DFT results

Formula	Symmetry	Method	Surface energy σ [J/m^2]
monoclinic O$_{12}$Sn$_4$TiZr$_3$(1 0 0) slab	Pm	DFT-r2SCAN	0.68
orthorhombic Na$_2$PdSe$_2$(0 2 1) slab	Cmc2$_1$	DFT-r2SCAN	0.39